Calculations on ordered CdSe0.25S0.75 in P-43m, cubic with r2SCAN+rVV10 yield a density of 5.02 g cm⁻³, a formation energy with respect to competing phases of 6 meV/atom and a crystal binding energy relative to isolated atoms of 2.92 eV per atom.
With r2SCAN+rVV10, we obtain for AlS in P63/mmc a density of 2.24 g cm⁻³, a formation energy with respect to competing phases of 39 meV/atom and a crystal binding energy relative to isolated atoms of 4.42 eV per atom.
With HSE06+D3, we obtain for Nd2NI3 in C2/m, monoclinic a density of 6.16 g cm⁻³ and a formation energy with respect to competing phases of 29 meV/atom.
Calculations on Sb4TeS2 in R-3m, rhombohedral with r2SCAN+D4 yield a density of 5.70 g cm⁻³, a formation energy with respect to competing phases of 87 meV/atom and a density of states at the Fermi energy of 0.06 per eV per atom.